First-principles data

- rhombohedral K$_{2}$MnGeF$_{6}$ (R-3, rhombohedral), aluminum on the germanium site (AlGe), 1 of 4 replaced: CAM-B3LYP computed largest spacing between adjacent energy levels near the Fermi level 4.390 eV, maximum local spin moment 4.431 μB
- monoclinic NaH$_{2}$S$_{2}$O$_{4}$ (C2, monoclinic): DD-r²SCANH computed largest spacing between adjacent energy levels near the Fermi level 7.546 eV, computed occupied-unoccupied gap 7.546 eV
- trigonal silver fulminate (AgNCO) (R-3, rhombohedral), arsenic on the carbon site (AsC), 1 of 6 replaced: DD-RSH-CAM computed largest spacing between adjacent energy levels near the Fermi level 3.273 eV, computed occupied-unoccupied gap 3.273 eV, total spin magnetic moment of the cell 1 μB, maximum local spin moment 0.410 μB
- rhombohedral FrRb$_{2}$Ag$_{3}$Sb$_{2}$ (R-3m, rhombohedral), neutral argon interstitial defect (Ar$_{i}$), 32-atom host supercell: AM05 computed largest spacing between adjacent energy levels near the Fermi level 1.036 eV, computed occupied-unoccupied gap 1.036 eV
- rhombohedral Sc$_{2}$Zn$_{2}$O$_{5}$ (R3m, rhombohedral): DD-RSH-CAM computed largest spacing between adjacent energy levels near the Fermi level 5.680 eV, computed occupied-unoccupied gap 5.680 eV
- monoclinic AsNbO$_{4}$ (P2$_{1}$, monoclinic), neutral vacancy on the oxygen sublattice (VO) (site 2 of 4), 24-atom host supercell: hybrid DFT (HSE06) computed largest spacing between adjacent energy levels near the Fermi level 2.228 eV, computed occupied-unoccupied gap 2.228 eV
- rhombohedral ZrNb$_{3}$O$_{6}$ (R-3, rhombohedral), tungsten on the niobium site (WNb), 1 of 12 replaced: DD-r²SCANH (remark: doubtful) computed largest spacing between adjacent energy levels near the Fermi level 1.271 eV
- orthorhombic NaGaCl$_{4}$ (P2$_{1}$2$_{1}$2$_{1}$, orthorhombic), potassium on the sodium site (KNa), 1 of 4 replaced: N12-SX computed largest spacing between adjacent energy levels near the Fermi level 6.009 eV, computed occupied-unoccupied gap 6.009 eV
- 2H-SnS$_{2}$: TASK computed largest spacing between adjacent energy levels near the Fermi level 2.207 eV, computed occupied-unoccupied gap 2.207 eV [expt.: band gap 2.28 eV (single crystal, 300 K, indirect, XPS and IPES)]
- cubic Mg$_{2}$HfO$_{4}$ (Fd-3m, cubic): hybrid DFT (HSE06) computed largest spacing between adjacent energy levels near the Fermi level 6.236 eV, computed occupied-unoccupied gap 6.236 eV
- MgCd2Zn3Te6 (Pmm2), neutral Te vacancy (site 4 of 6), 24-atom cell: AM05 computed largest spacing between adjacent energy levels near the Fermi level 1.216 eV, computed occupied-unoccupied gap 1.216 eV
- orthorhombic ordered In$_{0.5}$Al$_{0.5}$P$_{0.25}$As$_{0.75}$ (Amm2, orthorhombic), tin on the arsenic site (SnAs) (site 1 of 2), 1 of 12 replaced: hybrid DFT (HSE06) (remark: doubtful: the moment doesn't fit the electron count, so bands are partly filled on this k-mesh) computed largest spacing between adjacent energy levels near the Fermi level 0.424 eV, computed occupied-unoccupied gap 0.000 eV, total spin magnetic moment of the cell 0.750 μB, maximum local spin moment 0.118 μB